α-cristobalite SiO2(101) slab with 4.9 single Si–OH groups per square nanometer of surface, reaction O-Zr(NMe2)3* + N2H4 → O-Zr(NMe2)2(NHNH2)* + HNMe2 (co-reactant's ligand exchange; following O-H* + Zr(NMe2)4 → O-Zr(NMe2)3* + HNMe2; the grafted Zr is bonded to one O and one OH of the surface), 1.63 nm² cell | r2SCAN+rVV10 (remark: the starting surface has a lower form) | zero-point energy correction to the activation barrier from the adsorbed state: -0.17 eV | ZPE contribution to the barrier height measured from the separated reactants: -0.11 eV | ZPE contribution to the adsorption energy of the intact reactant: 0.06 eV